Calculated properties

We ran rev-vdW-DF2 on r2SCAN+rVV10 geometries on a single Ar atom interacting with a perfect free-standing monolayer of 1H-WS2 (remark: r2SCAN+rVV10 missed its lab check on the few such cases measured; partly strain, at r2SCAN+rVV10's lattice constant) and found that its ΔE_TS for permeation (vs. free gas) is 13.83 eV and its energy difference between the permeation transition state and the physisorbed state is 13.93 eV.